Compound & System & Functional & Remark & Result \\
\hline
the gas-phase dissociative electron attachment e⁻ + WCl5(NCO) → WCl5⁻ + NCO & - & B2GP-PLYP-D3(BJ)//ωB97X-D3(BJ) & not checked against measurements & thermochemical threshold E$_{th}$(0 K) -0.29 eV \\
F solute at the Σ19(116)[1$\bar{1}$0] symmetric tilt GB in bcc Mo & interstitial, 3.27 solute atoms/nm² & r²SCAN + Landauer transport & this method missed its lab check on pure metals' clean boundaries; the solute changed the boundary's structure; may not be converged & solute contribution to the specific grain boundary resistance 0.077 fΩ m²; areal resistance 0.928 fΩ m²; mean electron reflectivity 53.5 %; Landauer conductance per unit cross-sectional area 0.5767 ×10¹⁵ S/m² \\
dissociation of adsorbed AlBrI$_{3}$ into AlI$_{3}$* and Br* on Al-terminated Al$_{3}$Ta(110) & - & harmonic transition-state theory on rev-vdW-DF2 & this method missed its lab check on barriers; a bond is so stretched that an adsorbate may be little more than its pieces & 200 °C forward rate constant, log10(k/s⁻¹) 11.6; 300 °C forward rate constant, log10(k/s⁻¹) 11.7; 400 °C forward rate constant, log10(k/s⁻¹) 11.8 \\
C$_{2}$H$_{2}$_ad → CHC_ad + H_ad on RhSi(011) (MnP-type, Si-terminated, axes b < a < c) & - & r²SCAN+rVV10//rev-vdW-DF2 & not checked against measurements & surface reaction energy ΔE, each adsorbate in its own cell 0.68 eV \\
H-terminated 4H-SiC(0001) (one H per surface Si atom) & MoO2Cl2 adsorbed, 0.98 nm² supercell, gas pressure 10 Pa & transition-state theory on HSE06-D3(BJ)//r²SCAN+rVV10 & not checked against measurements; on the hexagonally stacked one of this polytype's two terraces & base-10 logarithm of the equilibrium fractional coverage of the intact adsorbate at 250 °C, without reactions -8.3 \\
pristine tungsten (110) substrate & C atom (bonded to H, N and C, and to W of the surface; one of 2 alike) of intact adsorbed 1,3-dimethylimidazol-2-ylidene, adsorbate coverage of 0.88 per nm² & r²SCAN+rVV10 & - & bond length d(C-H) 1.08 Å; bond length d(C-N) 1.46 Å; C–C bond length 1.46 Å; r(C_ads–W_surf) 2.36 Å; height z (z = 0 at the top heavy atom of the adsorbate-free surface) 2.1 Å \\
aqueous cleavage of the Si-O bond of Si(CH=CH2)(OH)2-OSiH3 (a cluster model of a low-k film or a silane's monolayer) by H3PO4 & 3 additional explicit water molecules, 1 M etchant, associative pathway, not the lowest path found & r²SCAN-D4/SMD//B3LYP-D4 & this method missed its lab check & Gibbs energy of activation at 25 °C taken as the largest increase from the reactants or any preceding minimum 80.5 kJ/mol \\
amorphous InGaZnO4 (cooled at 3 K/ps) & O atom (bonded to 1 Ga and 3 Zn; 3.02 Å from the defect) at interstitial H (charge -1; as a hydroxyl; nearest metals Ga at 2.4 Å, Zn at 2.5 Å, Ga at 2.5 Å, Zn at 2.7 Å and Zn at 2.8 Å) & HSE06 on r²SCAN geometries & such values missed their lab check; a learned potential made the glass; it may ionize in a larger cell; metals trap two of the electrons, and in HSE06 such forms are almost never as stable as charge +1; includes a lasting rearrangement of the glass & ¹⁷O C_Q -1.83 MHz \\
W(001)/orthorhombic Hf$_{0.5}$Zr$_{0.5}$O$_{2}$/W(001) stack with 6.0 extra O atoms per nm² & O atom (bonded to 1 Al at 1.82 Å, 1 W at 2.13 Å and 1 Zr at 2.18 Å; bonded to the added Al; 2.0 Å into the orthorhombic Hf0.5Zr0.5O2 from the electrode's outer plane that the polarization points towards) at Al on Zr's site (3.1 Å into the orthorhombic Hf0.5Zr0.5O2 from the electrode's outer plane that the polarization points towards) in a stack & PBEsol ΔSCF on r²SCAN geometries & atoms' shifts narrowly missed their lab check; one small model of the interface; the stack has a lower, rebuilt form; the oxide's binding energies are probably too high & O 1s binding energy relative to the Fermi level, calibrated to one measured line 530.23 eV \\
single Cu adatom on one layer of pseudomorphic Mo on Ta(110) & - & DFT (PBEsol) & not checked against measurements; the added element's arrangement is assumed & surface migration energy by the hopping mechanism, easiest direction 0.308 eV \\
wurtzite AlN with Sc on 16.7% of the cation sites & (0001) film at +2% biaxial strain, one quasi-random Al40Sc8N48 cell & r²SCAN+rVV10 & - & effective coordination number (ECN) of Al 4.0; d$_{mean}$(Al), bond length 1.914 Å; effective coordination number (ECN) of Sc 4.0; d$_{mean}$(Sc), bond length 2.086 Å; effective coordination number (ECN) of N 3.9; d$_{mean}$(N), bond length 1.932 Å \\
interstitial O in amorphous In-Ga-Zn-O with an In:Ga:Zn atomic ratio of 1:2:1 & at a site where it rests at charge 0 as a peroxide ion, with O bonded to Ga at 1.91 Å, Zn at 1.94 Å, and O bonded to Ga at 1.87 Å, Fermi level at the conduction band minimum, against ½O2 & HISS & a learned potential made the glass; not checked against measurements, and a related check on crystals missed; one site in one model & E$_{form}$, charge state 0 0.85 eV; E$_{form}$, charge state -2 -2.22 eV \\